* 4H-carborundum (space group P63mc, hexagonal), Ni_Si center, 4H polytype, charge -2, spin 1, on the hexagonal site of Si, about C3v symmetry, nucleus: C with 4 Si at 1.87 to 1.90 Å, 4.77 Å from the atom with the most spin, mean of 6 alike: DD-PBE0 on HSE06 geometries ¹³C Fermi contact term a 4.60 MHz, dipolar ¹³C hyperfine coupling constant T (A∥ = a_iso + 2T) 0.89 MHz, ∫(ρ↑ − ρ↓) dV over the atom's Voronoi cell 0.014 electrons